DFT results

Calculations on Fe on Hf's site in monoclinic HfO2 (P21/c) (charge -2, spin 2, about C1 symmetry, nucleus: O with 2 Hf at 1.96 to 2.05 Å and 1 Fe at 2.09 Å, 2.09 Å from the atom with the most spin) with DD-PBE0 on HSE06 geometries yield a ¹⁷O Fermi contact term of -10.9 MHz, a uniaxial hyperfine constant b of the oxygen-17 nucleus (A∥ = a + 2b) of -1.86 MHz, a ¹⁷O quadrupole coupling constant of 0.46 MHz and a Voronoi spin population of the atom of 0.041 electrons.
Calculations on Se substituting for O in alpha-quartz silica (P3_221) (charge +1, spin 1/2, about C1 symmetry, nucleus: O with 2 Si at 1.62 to 1.63 Å, 3.25 Å from the atom with the most spin) with r2SCAN on HSE06 geometries (remark: in a test radical the isotropic part was over 25% off the all-electron value) yield a ¹⁷O Fermi contact term of -12.1 MHz and a uniaxial hyperfine constant b of the oxygen-17 nucleus (A∥ = a + 2b) of -3.38 MHz.